[PBEsol] tetragonal Ba3PbCa4Te8 (space group I4/mmm): enthalpy of mixing ΔH_mix from the P4/mmm end members BaCaTe2 and PbCaTe2 = 6.590 meV per atom, hole effective mass mh* harmonically averaged over directions = 0.375 m_0